We ran harmonic transition-state theory on r2SCAN+rVV10//rev-vdW-DF2 on (CH3)2NNH2(ads) → CH3N(CH2)NH2(ads) + H(ads) on Ir(111) at a F precoverage of 11.6 nm⁻² (cell cross-section 1.03 nm^2) (remark: the same calculation in rev-vdW-DF2 missed its lab check on clean surfaces' barriers; any barrier to entering the layer is left out; may be too fast, as any rise to the separated fragments isn't counted) and found that its log₁₀ of the reaction probability per gas-surface collision at 300 °C, without blocking by the layer is 0.0.

When the reaction HCOOH* → HCO* + OH* on Ru(0001) precovered with 1.3 (EtCp) per nm² (cell cross-section 1.59 nm^2) is calculated with harmonic transition-state theory on RPBE//rev-vdW-DF2 (remark: any barrier to entering the layer is left out), the log₁₀ of the reaction probability per gas-surface collision at 300 °C, without blocking by the layer is -8.7.

We ran harmonic transition-state theory on RPBE//rev-vdW-DF2 on the surface reaction *HF → *F + *H on the Mo(110) surface already carrying 10.7 fluorine atoms per nm² (cell cross-section 1.12 nm^2) (remark: the layer has a lower arrangement that the search missed; the layer rearranges into a higher form than its reference, and a lower one may exist; any barrier to entering the layer is left out) and found that its log₁₀ of the reaction probability per gas-surface collision at 300 °C, without blocking by the layer is -5.2.

We ran harmonic transition-state theory on rev-vdW-DF2 on the loss of one H atom from adsorbed HCOOH to the Rh(111) surface, leaving COOH* and H*, at a chlorine precoverage of 6.0 atoms per nm² (cell cross-section 1.01 nm^2) (remark: this method missed its lab check on clean surfaces' barriers; any barrier to entering the layer is left out) and found that its log₁₀ of the reaction probability per gas-surface collision at 300 °C, without blocking by the layer is -2.8.

When the reaction Cu(hfac)2* → Cu(CF3C(O)CC(CF3)O)(hfac)* + H* on Al-terminated θ-CuAl2(001) precovered with 3.8 CH3 per nm² (1.83 nm² cell, hfac: hexafluoroacetylacetonate) is calculated with harmonic transition-state theory on r2SCAN+rVV10//rev-vdW-DF2 (remark: the same calculation in rev-vdW-DF2 missed its lab check on clean surfaces' barriers; the surface itself rearranges; the search may have missed a lower arrangement of the layer; may be too fast, as any rise to the separated fragments isn't counted), the log₁₀ of the reaction probability per gas-surface collision at 300 °C, without blocking by the layer is 0.0.

We ran harmonic transition-state theory on RPBE//rev-vdW-DF2 on Cl transfer to the surface (SiCl$_4$* → SiCl$_3$* + Cl*) on the Si-terminated (112) slab of tetragonal MoSi$_2$ with a preadsorbed N layer of 7.3 atoms nm⁻² (cell cross-section 1.24 nm^2) (remark: the layer has a lower arrangement that the search missed; the surface itself rearranges; may include a further rebuilding of the surface) and found that its log₁₀ of the reaction probability per gas-surface collision at 300 °C, without blocking by the layer is -15.4.